Computed values

At the r2SCAN level, Mo2SbS2 (P21/m) shows a density of 6.53 g cm⁻³, an energy relative to competing phases of -7 meV atom⁻¹, an E_coh of 4.55 eV atom⁻¹ and a density of states at the Fermi energy of 0.36 per eV per atom. According to r2SCAN+D4, Nb3Sb2Te5 (I-43m) has a density of 8.05 g cm⁻³ and an energy relative to competing phases of -14 meV atom⁻¹. At the r2SCAN level, Co₃GaPr₃ (Cmcm, #63) (no spin) shows a density of 7.81 g cm⁻³ and a density of states at the Fermi energy of 1.233 per eV per atom. According to r2SCAN, Ni2Sb3 (R-3c) has a density of 8.13 g cm⁻³, an energy relative to competing phases of 39 meV atom⁻¹, an E_coh of 3.57 eV atom⁻¹ and a density of states at the Fermi energy of 0.48 per eV per atom.